Calculated properties

Formula & Symmetry & System & Theory & Remark & Result \\
\hline
Bi2 Te3 & R-3m & -1.2% biaxial strain in the (0001) plane & PBE+D3 & - & E_strain 2.084 meV/atom; mean in-plane stress (negative in compression) -0.811 GPa \\
As1 Cl4 Cu1 & C2/m & - & PBE+D3(BJ) & - & average distance from the As site to its 6 nearest neighbors 2.524 Å \\
AuGaTe2 & R3m & - & DFT-r2SCAN & - & N(E) within ~0.2 eV of EF 0.250 states/eV per atom \\
Ga1 In2 P3 & P3m1 & +0.5% biaxial strain in the (0001) plane & GFN1-xTB (tight binding) & - & mean atomic volume 25.0 A^3/atom \\
Al2 As1 Ga1 Sb2 & P3m1 & +2% biaxial strain in the (10-10) plane & DFT-PBE & - & lowest Γ-point phonon frequency excluding acoustic modes (imaginary reported as negative) 45.51 cm⁻¹ \\
Y2Ga2AlN5 & R-3m & - & MACE-MPA-0+D3(BJ) (machine-learned potential) & - & mean atomic volume 11.1 A^3/atom \\
HfMoV2S8 & P2/m & - & DFT-r2SCAN & doubtful: it includes the strain energy of another functional's geometry & enthalpy of formation -0.93 eV per atom \\
NbMnCoIn & F-43m & - & SevenNet-l3i5 (machine-learned potential) & - & enthalpy of formation -0.07 eV per atom \\